Simulation summary

| compound | space group | case | functional | strain energy [meV per atom] | average in-plane normal stress (+ tensile, − compressive) [GPa] |
|---|---|---|---|---|---|
| AlIn3O6 | R3 | -0.8% biaxial strain in the (0001) plane | PBE | 1.810 | -2.898 |